Simulation summary

Crystal, Space group, Case, Theory, Remark, Total energy with respect to the C2/m structure [meV per atom]
orthorhombic LiCuO2, "Cmcm, No. 63", -, PBEsol, -, 58.84
orthorhombic titania, "Pnma, No. 62", -, revTPSS, doubtful: it includes the strain energy of another functional's geometry, 66.69
magnesium metasilicate perovskite, -, -, MACE-MPA-0+D3(BJ) (machine-learned potential), -, -41.00
rhombohedral AlCu, "R-3m, No. 166", -, EAM (force field), -, -35.87
rhombohedral indium monotelluride, "R3m, No. 160", -, MACE-MPA-0+D3(BJ) (machine-learned potential), -, -13.23
alpha-gallium(III) oxide, "R-3c, No. 167", -, RPBE, doubtful: it includes the strain energy of another functional's geometry, -11.91
wurtzite silicon carbide, -, started as wurtzite, GFN1-xTB (tight binding), -, -441.8
Mg3ZnO4, P4/mmm, -, PBE, -, 2.51
cubic bismuth monoiodide, "Pm-3m, No. 221", -, PET-OMAD-S (machine-learned potential), doubtful: it includes the strain energy of another functional's geometry, 458.0
rhombohedral Ba2BiTaO6, "R-3, No. 148", -, PBE, -, 0.40
L12 titanium trialuminide, -, -, EAM (force field), -, -103.9
cubic tungsten diphosphide, "Pa-3, No. 205", -, optB86b-vdW, doubtful: it includes the strain energy of another functional's geometry, 767.6
cubic ZrO2, Fm-3m, -, LDA, doubtful: it includes the strain energy of another functional's geometry, -103.3
CaCl2-type vanadium dioxide, -, -, PET-OMat-S (machine-learned potential), doubtful: it relaxed to a cell whose proportions differ from the given one's by over 8%, -22.33
L10 NiFe, P4/mmm, -, MACE-MPA-0 (machine-learned potential), -, -32.26
tetragonal Ge2Si, "I4/mmm, No. 139", -, PBE, doubtful: it includes the strain energy of another functional's geometry, 413.5
rhombohedral MgZnO2, "R-3m, No. 166", -, LDA (VWN), doubtful: it includes the strain energy of another functional's geometry, 4.03
ilmenite-type LN, -, -, vdW-DF-cx, doubtful: it includes the strain energy of another functional's geometry, -46.46
1T-tantalum ditelluride, "P-3m1, No. 164", -, LDA, doubtful: it includes the strain energy of another functional's geometry, 56.14
cubic perovskite SRO, -, -, LDA, not the ground state; doubtful: it includes the strain energy of another functional's geometry, -0.56
hexagonal InSn, "P6_3/mmc, No. 194", -, PBEsol, doubtful, 83.99
tetragonal niobium dioxide, "I4_1/a, No. 88", -, PBE, doubtful: it includes the strain energy of another functional's geometry, -20.07
orthorhombic SrTaNO2, "Ama2, No. 40", -, AM05, doubtful: it includes the strain energy of another functional's geometry, -17.94
tetragonal SnSi2, "I4/mmm, No. 139", -, GFN1-xTB (tight binding), -, 145.2
orthorhombic HZO, "Cmmm, No. 65", -, PBEsol, -, 20.32
rhombohedral As2SeTe2, "R-3m, No. 166", -, LDA, doubtful: it includes the strain energy of another functional's geometry, -83.81
tetragonal aluminium tantalate, "I4_1md, No. 109", -, PBE, -, 54.81